Ta [Im-3m], randomly placed Ag atoms on Ta sites, 3.0 per 100 lattice sites, atoms at rest, averaged over directions / PBEsol + Kubo-Greenwood / residual resistivity ρ$_0$: 13.3 uOhm cm / ratio of residual resistivity ρ$_0$ to defect content: 4.4 μΩ cm per % of sites